{"formula": "Si(110):H with one H on every top-layer Si atom, plus 9.6 adsorbed H per nm²", "case": "reaction 1/2 H2(g) → H(surface), 1.25 nm² supercell", "xc": "HSE06//r2SCAN+rVV10", "remark": "r2SCAN+rVV10 missed its lab check on metals; a rebuilt layer, which a real surface needn't reach", "ΔEr averaged over coverage from 0 to this value [eV]": 0.08, "incremental reaction energy, averaged from 6.4 per nm² up to this coverage [eV]": 0.14}
{"formula": "pair of neutral Si and S atoms in vacuum", "case": "lowest state found, impact parameter b = 0, vs. Ecm", "xc": "scalar-relativistic CCSD(T)", "remark": "not checked against measurements", "r_min(E = 1 eV) [Å]": 1.470, "r_min(E = 3 eV) [Å]": 1.428, "r_min(E = 10 eV) [Å]": 1.324, "r_min(E = 30 eV) [Å]": 1.153, "r_min(E = 100 eV) [Å]": 0.875, "r_min(E = 300 eV) [Å]": 0.624}
{"formula": "gaseous Zr(OtBu)4", "case": "name: tetrakis(tert-butoxo)zirconium", "xc": "r2SCAN-D4//ωB97X-D3(BJ)", "remark": "not checked against measurements", "vertical ionization potential [eV]": 8.09, "adiabatic IP [eV]": 8.14}
{"formula": "amorphous HfO2 with 6.7 F per nm²", "case": "Si atom (bonded to N and 3 C) of intact adsorbed SiMe3(NMe2), coverage 0.84 per nm²", "xc": "HSE06 ΔSCF on r2SCAN+rVV10 geometries", "remark": "its lab check passed, but had no case like this; one small patch, and a learned potential made the glass; the surface is metastable, as it has a lower form", "Si 2p3/2 XPS binding energy referred to the vacuum level of the surface before adsorption and calibrated to a single measured peak [eV]": 106.62}
{"formula": "normal spinel MgAl2O4", "case": "chromium incorporated on the magnesium sublattice (Cr_Mg)", "xc": "r2SCAN with HSE06 band edges", "remark": "less sure for a partly filled d or f shell; the host's gap may be too narrow; this method missed its lab check", "E(+/2+) - E_VBM [eV]": 2.68, "E_CBM - E(+/2+) [eV]": 4.50, "E(0/+) - E_VBM [eV]": 4.10, "E_CBM - E(0/+) [eV]": 3.08, "E(-/0) - E_VBM [eV]": 6.10, "E_CBM - E(-/0) [eV]": 1.08}
{"formula": "non-crystalline SiO2 with 4.1 surface OH groups per square nanometer", "case": "reaction C3H9Si* + H2O → C3H10OSi + H* at a full inhibitor layer of (dimethylamino)trimethylsilane (bound by SiMe3(NMe2) + H* → SiC3H9* + C2H7N; 2.8 per nm²), A = 1.45 nm², P = 10 Pa", "xc": "transition-state theory on optB88-vdW//r2SCAN+rVV10", "remark": "r2SCAN+rVV10 missed its lab check on layers' densities and losses; one patch of a glass that a learned potential made; the slab has a lower form", "Arrhenius activation energy for reaction from the adsorbed state (250 °C) [eV]": 1.67, "log10 of the rate constant from the adsorbed state in s⁻¹ at 250 °C": -4.6, "log10(k_−1/s⁻¹) for the reverse step at 250 °C": -1.3, "log10 of the first-order rate constant for desorption of the gaseous product in s⁻¹ at 250 °C": 11.9, "log10 γ (γ = reaction probability per collision) at 250 °C": -15.5}
{"formula": "ruthenium interstitial in amorphous hydrogenated silicon, 10 at.% hydrogen", "case": "net charge -1, mean of per-cell minimum-energy sites", "xc": "r²SCAN", "remark": "this method missed its lab check; a learned potential made the glass; an electronic state is unsure", "d_min(Ru–X), X = any neighbouring atom [Å]": 2.04}
{"formula": "the gas-phase reaction SnMe3(SiCl3) → SnMe3 + SiCl3", "xc": "a collision-limit estimate on CCSD(T)//PBE0-D3(BJ)", "remark": "not checked against measurements", "upper-limit estimate of log10(k∞ / s⁻¹) at T = 200 °C": -13.4, "upper-limit estimate of log10(k∞ / s⁻¹) at T = 300 °C": -7.7, "upper-limit estimate of log10(k∞ / s⁻¹) at T = 400 °C": -3.6}